Computed values

Crystal & Symmetry & System & Functional & Remark & Result \\
\hline
TaSiC₂ & - & (112̄0) slab, thickness ≈ 10 Å, indices referred to the ordered cell, Nb substituted for the outermost Ta & r²SCAN+SOC & - & density of states within about 0.2 eV of the Fermi level 0.211 states/eV per atom \\
(100)-oriented VCoSi surface & Pnma & t_film = 11.8 Å & GGA-PBE & - & density of states within about 0.2 eV of the Fermi level 0.719 states/eV per atom \\
Mo3WSi8 & Immm & (010) surface, 7.9 Å film & r²SCAN & - & density of states within about 0.2 eV of the Fermi level 0.375 states/eV per atom \\
CuAl4 & Immm & (010) surface, 7.7 Å film & DFT-LDA & doubtful & density of states within about 0.2 eV of the Fermi level 0.382 states/eV per atom \\
WMo₂ReS₈ & Pm & nanosheet, 2 layers thick & PBE+D3(BJ) & - & density of states within about 0.2 eV of the Fermi level 0.436 states/eV per atom \\
TiAl & P6̄m2 & - & r²SCAN & - & density of states within about 0.2 eV of the Fermi level 1.164 states/eV per atom; mean Fermi velocity 3.163 10⁵ m/s \\
(0001)-oriented A7 Sb surface & - & t_film = 18.4 Å & DFT-LDA & doubtful: the k-mesh, or the interpolation on it, may be too coarse & density of states within about 0.2 eV of the Fermi level 0.116 states/eV per atom \\
InNbSi2 & R3m & - & DFT-LDA & - & density of states within about 0.2 eV of the Fermi level 0.437 states/eV per atom; mean Fermi velocity 4.572 10⁵ m/s \\
(010)-oriented CoAuSi₂ surface & Pmn2₁ & t_film = 5.5 Å & GGA-PBEsol & - & density of states within about 0.2 eV of the Fermi level 0.768 states/eV per atom \\
Co2NiSi6 & P-3m1 & (11-20) surface, 3.8 Å film & GGA-PBEsol & - & density of states within about 0.2 eV of the Fermi level 0.491 states/eV per atom \\
monoclinic CoGe & - & - & DFT-LDA & - & density of states within about 0.2 eV of the Fermi level 0.567 states/eV per atom \\
ZnSiCS & R3m & nanosheet, 5 layers thick & PBE+D4 & - & density of states within about 0.2 eV of the Fermi level 0.221 states/eV per atom \\
CrTaN₂ & Cm & - & DFT-LDA & not the ground state & density of states within about 0.2 eV of the Fermi level 0.686 states/eV per atom; mean Fermi velocity 3.105 10⁵ m/s; spin polarisation near the Fermi level 34.79 %; largest spin moment on one atom 1.539 μB \\
SrMgScCd & P4mm & (110) surface, 10.4 Å film & DFT-LDA & - & density of states within about 0.2 eV of the Fermi level 0.940 states/eV per atom \\
MgHg₂ & I4/mmm & - & GGA-PBEsol & - & density of states within about 0.2 eV of the Fermi level 0.281 states/eV per atom; mean Fermi velocity 10.28 10⁵ m/s \\
(101̄0)-oriented Ti₂Ga surface & P6₃/mmc & t_film = 15.5 Å & vdW-DF-C09 & - & density of states within about 0.2 eV of the Fermi level 1.386 states/eV per atom \\
(0001)-oriented Re₃Ni surface & P6₃/mmc & t_film = 4.4 Å & optB88-vdW & - & density of states within about 0.2 eV of the Fermi level 1.347 states/eV per atom \\
HfCoNiSi2 & I-4m2 & - & RPBE & - & density of states within about 0.2 eV of the Fermi level 0.593 states/eV per atom; spin polarisation near the Fermi level 6.37 %; largest spin moment on one atom 0.450 μB \\
Sr & - & (311) slab, thickness ≈ 8 Å, Cs substituted for the outermost Sr & DFT-LDA & - & density of states within about 0.2 eV of the Fermi level 1.283 states/eV per atom \\
breithauptite (NiSb) & P6₃/mmc & (101̄0) surface, t_film = 3.4 Å & DFT-LDA & - & density of states within about 0.2 eV of the Fermi level 1.113 states/eV per atom \\
rock-salt NbC & - & - & GGA-PBE & - & density of states within about 0.2 eV of the Fermi level 0.373 states/eV per atom; mean Fermi velocity 8.007 10⁵ m/s \\
(010)-oriented ordered NbW₀.₅Mo₀.₅ surface & Cmmm & t_film = 6.8 Å & DFT-LDA & - & density of states within about 0.2 eV of the Fermi level 1.087 states/eV per atom \\
Sr2AuC & Cmcm & (001) surface, 12.5 Å film & DFT-LDA & - & density of states within about 0.2 eV of the Fermi level 0.884 states/eV per atom \\
Ti₃CN₂ & Immm & - & GGA-PBEsol & - & density of states within about 0.2 eV of the Fermi level 0.353 states/eV per atom \\
W₂MoGe₂Si₄ & Fmm2 & - & GGA-PBEsol & - & density of states within about 0.2 eV of the Fermi level 0.110 states/eV per atom \\
TaS₂ & R3̄m & nanosheet, 2 layers thick & rev-vdW-DF2 & - & density of states within about 0.2 eV of the Fermi level 0.516 states/eV per atom \\
delta′-NbN & P63/mmc & - & GGA-PBE & - & density of states within about 0.2 eV of the Fermi level 0.206 states/eV per atom; mean Fermi velocity 4.485 10⁵ m/s \\
body-centered cubic Nb & - & - & GGA-PBE & - & density of states within about 0.2 eV of the Fermi level 1.531 states/eV per atom; mean Fermi velocity 5.542 10⁵ m/s \\
RuNi & P4/mmm & (110) surface, 7.3 Å film & GGA-PBEsol & - & density of states within about 0.2 eV of the Fermi level 1.702 states/eV per atom \\
CuZr2 & I4/mmm & - & r²SCAN & - & density of states within about 0.2 eV of the Fermi level 0.570 states/eV per atom; mean Fermi velocity 4.104 10⁵ m/s \\
(010)-oriented RhPtO₄ surface & Cmmm & t_film = 9.6 Å & GGA-PBEsol & - & density of states within about 0.2 eV of the Fermi level 0.577 states/eV per atom \\
W₄Ag & I4/mmm & - & GGA-PBEsol & - & density of states within about 0.2 eV of the Fermi level 0.891 states/eV per atom; shear modulus (Hill average) 82.76 GPa; Young's modulus (Hill average) 223.8 GPa; elastic constant C11 332.6 GPa; elastic constant C12 243.6 GPa; elastic constant C13 210.4 GPa \\